Calculated properties

We ran HSE06-D3(BJ) on the band of the bend of OH bonded to Si (mixed with the motion of the slab's own bonds; the lower in wavenumber of 2 such; one mode per cell) at the reacting site after the step O-HfBr3* + NH3 → O-HfBr2(NH2)* + HBr (earlier: HfBr4 binds at O-H and loses Br as HBr) on α-cristobalite SiO₂(101) surface with 4.9 single silanol groups per nm² (1.6 nm² cell) (remark: not checked against measurements; the product may have lower forms; less sure, as it couples to atoms that were held) and found that its out-of-plane IR intensity per cell is 100 km/mol. When the band of the Si-C stretch of CH3 bonded to Si (9 modes per cell) on silicon (111) surface terminated with one CH₃ group per outermost atom (1.2 nm² cell) is calculated with GGA-PBEsol (remark: not checked against measurements; rough, from few k-points), the IR band intensity per simulation cell (sum over both field directions parallel to the surface) is 0.5 km/mol.